First-principles data

## rutile stannic oxide, oxygen vacancy, charge 0, atom: Sn with 5 O at 2.07 to 2.08 Å, 2.0 Å from the defect
HSE06 ΔSCF on r2SCAN geometries results
remark: such values missed their lab check, which had only other elements
Sn 3d core-level shift relative to the perfect crystal: -0.50 eV